Q: What does LAK on r²SCAN geometries give for a Zn atom (bonded to 4 O and 1 H; to 5 O without the defect; 2.17 Å from the defect) at interstitial H (charge -1; as H on metal; nearest metals Zn at 1.9 Å, In at 1.9 Å, Zn at 2.1 Å, Zn at 2.2 Å and In at 3.4 Å) in amorphous mixed oxide of indium, gallium and zinc in the atomic proportions 2:1:3 (remark: such values missed their lab check; a learned potential made the glass; usually not the lowest form at this charge; includes a lasting rearrangement of the glass)?
A: The QCC C_Q for Zn-67 is -18.2 MHz.

Task: estimate the LAK on r²SCAN geometries result for a Zn atom (bonded to 3 O; to 4 O without the defect; 1.93 Å from the defect) at an O vacancy holding one H (charge -1; as H on metal; the missing O was bonded to 1 Ga and 3 Zn; nearest metals Zn at 1.7 Å, Ga at 1.9 Å, Zn at 1.9 Å, Zn at 2.0 Å and Zn at 3.5 Å) in amorphous Ga-Zn mixed oxide with a molar Ga-to-Zn ratio of 1:2 (remark: such values missed their lab check; a learned potential made the glass; it may ionize in a larger cell; metals trap two of the electrons, and in HSE06 such forms are almost never as stable as charge +1; the sign means little, as η is near 1).
Answer: QCC C_Q for Zn-67 -16.1 MHz

Q: What does LAK on r²SCAN geometries give for a Zn atom (bonded to 5 O; 3.72 Å from the defect) at interstitial H (charge -1; as H on metal; nearest metals Zn at 1.6 Å, Zn at 1.8 Å, Zn at 2.2 Å, Zn at 3.3 Å and Zn at 3.3 Å) in amorphous In-Zn oxide (In:Zn = 1:5) (remark: such values missed their lab check; a learned potential made the glass; usually not the lowest form at this charge; includes a lasting rearrangement of the glass)?
A: The QCC C_Q for Zn-67 is 10.1 MHz.

Task: estimate the LAK on r²SCAN geometries result for a Zn atom (bonded to 4 O at 1.93 to 2.05 Å) in amorphous mixed oxide of indium, gallium and zinc in the atomic proportions 1:1:4 (defect-free, quenched sample 5) (remark: such values missed their lab check; a learned potential made the glass).
Answer: QCC C_Q for Zn-67 26.1 MHz

Q: What does r²SCAN with semicore states give for a Zn atom (bonded to 4 O at 1.94 to 2.08 Å) in amorphous Ga-Zn mixed oxide with a molar Ga-to-Zn ratio of 1:1 (defect-free, quenched sample 3) (remark: such values missed their lab check; a learned potential made the glass)?
A: The QCC C_Q for Zn-67 is 13.1 MHz.

Q: What does LAK on r²SCAN geometries give for a Zn atom (bonded to 4 O; 3.62 Å from the defect) at an O vacancy (charge +2; the missing O was bonded to 1 In, 1 Ga and 1 Zn; nearest metals Ga at 2.2 Å, In at 2.5 Å, Zn at 2.6 Å, In at 3.1 Å and Ga at 3.5 Å) in amorphous mixed oxide of indium, gallium and zinc in the atomic proportions 3:2:1 (remark: such values missed their lab check; a learned potential made the glass)?
A: The QCC C_Q for Zn-67 is 25.5 MHz.

Task: estimate the r²SCAN with semicore states result for a Zn atom (bonded to 4 O at 1.93 to 2.03 Å) (the higher in coupling of 2 such) in amorphous Ga-Zn mixed oxide with a molar Ga-to-Zn ratio of 1:5 (defect-free, quenched sample 3) (remark: such values missed their lab check; a learned potential made the glass).
Answer: QCC C_Q for Zn-67 21.3 MHz

Q: What does HSE06 on r²SCAN geometries give for a Zn atom (bonded to 4 O; 2.51 Å from the defect) at interstitial H (charge +1; as a hydroxyl; nearest metals Zn at 2.5 Å, Zn at 2.5 Å, Zn at 2.5 Å, Zn at 2.6 Å and Zn at 2.8 Å) in amorphous mixed oxide of indium, gallium and zinc in the atomic proportions 5:1:6 (remark: such values missed their lab check; a learned potential made the glass; includes a lasting rearrangement of the glass)?
A: The QCC C_Q for Zn-67 is 18.9 MHz.

Q: What does r²SCAN with semicore states give for a Zn atom (bonded to 4 O at 1.99 to 2.04 Å) in amorphous In-Zn mixed oxide with a molar In-to-Zn ratio of 1:2 (defect-free, quenched sample 3) (remark: such values missed their lab check; a learned potential made the glass)?
A: The QCC C_Q for Zn-67 is -19.2 MHz.

Task: estimate the HSE06 on r²SCAN geometries result for a Zn atom (bonded to 4 O; 3.51 Å from the defect) at an O vacancy (charge 0; the missing O was bonded to 1 In, 1 Ga and 2 Zn; nearest metals Ga at 1.6 Å, In at 1.6 Å, Zn at 2.7 Å, Zn at 2.9 Å and Ga at 3.1 Å) in amorphous mixed oxide of indium, gallium and zinc in the atomic proportions 1:1:2 (remark: such values missed their lab check; a learned potential made the glass; the sign means little, as η is near 1).
Answer: QCC C_Q for Zn-67 19.1 MHz

Q: What does r²SCAN with semicore states give for a Zn atom (bonded to 5 O at 2.03 to 2.15 Å) in amorphous mixed oxide of indium, gallium and zinc in the atomic proportions 4:1:1 (defect-free, quenched sample 7) (remark: such values missed their lab check; a learned potential made the glass)?
A: The QCC C_Q for Zn-67 is -19.0 MHz.

Task: estimate the r2SCAN meta-GGA result for a Zn atom (bonded to 4 O; 3.25 Å from the defect) at interstitial H (charge +1; as a hydroxyl; nearest metals Zn at 2.6 Å, In at 2.6 Å, In at 2.7 Å, In at 2.7 Å and In at 2.8 Å) in amorphous In-Ga-Zn oxide (In:Ga:Zn = 5:1:3) (remark: such values missed their lab check; a learned potential made the glass).
Answer: QCC C_Q for Zn-67 -17.8 MHz and asymmetry η_Q of the quadrupole coupling tensor 0.35

Task: estimate the r2SCAN meta-GGA result for a Zn atom (bonded to 4 O; 3.80 Å from the defect) at an O vacancy (charge +2; the missing O was bonded to 3 In; nearest metals In at 2.3 Å, In at 2.5 Å, In at 3.2 Å, In at 3.6 Å and In at 3.7 Å) in amorphous In-Zn oxide (In:Zn = 5:1) (remark: such values missed their lab check; a learned potential made the glass; includes a lasting rearrangement of the glass).
Answer: QCC C_Q for Zn-67 -25.7 MHz and asymmetry η_Q of the quadrupole coupling tensor 0.78

Task: estimate the r2SCAN meta-GGA result for a Zn atom (bonded to 3 O; to 4 O without the defect; 2.48 Å from the defect) at an O vacancy (charge 0; the missing O was bonded to 1 In and 3 Zn; nearest metals In at 1.7 Å, Zn at 1.8 Å, Zn at 2.1 Å, Zn at 2.5 Å and In at 3.3 Å) in amorphous In-Zn mixed oxide with a molar In-to-Zn ratio of 1:3 (remark: such values missed their lab check; a learned potential made the glass; it may ionize in a larger cell).
Answer: QCC C_Q for Zn-67 54.3 MHz and asymmetry η_Q of the quadrupole coupling tensor 0.08

Q: What does HSE06 on r²SCAN geometries give for a Zn atom (bonded to 5 O and 1 H; to 5 O without the defect; 1.81 Å from the defect) at an O vacancy with one H 2.3 Å away (charge -1; as H on metal; the missing O was bonded to 3 In and 1 Ga; the metals nearest to the vacant site are Ga at 1.8 Å, In at 2.1 Å, In at 2.3 Å, In at 2.7 Å and Zn at 3.0 Å) in amorphous mixed oxide of indium, gallium and zinc in the atomic proportions 3:1:2 (remark: such values missed their lab check; a learned potential made the glass; the structure isn't a minimum in HSE06; it may ionize in a larger cell; metals trap two of the electrons, and in HSE06 such forms are almost never as stable as charge +1)?
A: The QCC C_Q for Zn-67 is -16.3 MHz.

Task: estimate the r2SCAN meta-GGA result for a Zn atom (neighbours O at 1.95, 2.08, 2.10 and 2.17 Å; H at 1.70 Å; nearest metal Ga at 2.82 Å; 1.7 Å from the defect) at an O vacancy with one H 2.9 Å away (charge -1; as H on metal; the missing O was bonded to 2 In, 1 Ga and 1 Zn; the metals nearest to the vacant site are In at 1.4 Å, Ga at 1.7 Å, In at 2.5 Å, Zn at 2.5 Å and In at 3.6 Å) in amorphous mixed oxide of indium, gallium and zinc in the atomic proportions 3:1:1 (remark: such values missed their lab check; a learned potential made the glass; metals trap two of the electrons, and in HSE06 such forms are almost never as stable as charge +1).
Answer: QCC C_Q for Zn-67 26.7 MHz and asymmetry η_Q of the quadrupole coupling tensor 0.33

Task: estimate the r2SCAN meta-GGA result for a Zn atom (with a share of the trapped electrons; neighbours O at 1.97, 2.06 and 2.10 Å; nearest metal Ga at 2.45 Å; 2.72 Å from the defect) at interstitial H (charge -1; as a hydroxyl; nearest metals Zn at 2.6 Å, Zn at 2.7 Å, In at 3.0 Å, Ga at 3.5 Å and In at 3.8 Å) in low-density amorphous InGaZnO₄ (4.75 g/cm³) (remark: such values missed their lab check; a learned potential made the glass; the structure isn't a minimum in HSE06; metals trap two of the electrons, and in HSE06 such forms are almost never as stable as charge +1; includes a lasting rearrangement of the glass).
Answer: QCC C_Q for Zn-67 24.0 MHz and asymmetry η_Q of the quadrupole coupling tensor 0.70

Task: estimate the LAK on r²SCAN geometries result for a Zn atom (bonded to 4 O; 3.37 Å from the defect) at interstitial H (charge -1; as a hydroxyl; nearest metals Zn at 2.4 Å, Zn at 2.5 Å, Zn at 2.6 Å, Zn at 2.8 Å and In at 3.3 Å) in amorphous In-Zn mixed oxide with a molar In-to-Zn ratio of 1:1 (remark: such values missed their lab check; a learned potential made the glass; it may ionize in a larger cell; metals trap two of the electrons, and in HSE06 such forms are almost never as stable as charge +1).
Answer: QCC C_Q for Zn-67 19.6 MHz

Task: estimate the LAK on r²SCAN geometries result for a Zn atom (bonded to 4 O at 1.91 to 2.22 Å) in amorphous In-Zn mixed oxide with a molar In-to-Zn ratio of 2:1 (defect-free, quenched sample 3) (remark: such values missed their lab check; a learned potential made the glass).
Answer: QCC C_Q for Zn-67 31.5 MHz

Q: What does r²SCAN with semicore states give for a Zn atom (bonded to 4 O at 1.94 to 2.00 Å) in amorphous Ga-Zn mixed oxide with a molar Ga-to-Zn ratio of 2:1 (defect-free, quenched sample 6) (remark: such values missed their lab check; a learned potential made the glass)?
A: The QCC C_Q for Zn-67 is 19.4 MHz.

Task: estimate the r²SCAN with semicore states result for a Zn atom (bonded to 4 O at 1.87 to 2.32 Å) in amorphous mixed oxide of indium, gallium and zinc in the atomic proportions 1:3:6 (defect-free, quenched sample 8) (remark: such values missed their lab check; a learned potential made the glass).
Answer: QCC C_Q for Zn-67 -35.8 MHz

Task: estimate the LAK on r²SCAN geometries result for a Zn atom (bonded to 4 O at 1.91 to 2.12 Å) in amorphous mixed oxide of indium, gallium and zinc in the atomic proportions 1:2:1 (defect-free, quenched sample 5) (remark: such values missed their lab check; a learned potential made the glass; the sign means little, as η is near 1).
Answer: QCC C_Q for Zn-67 20.5 MHz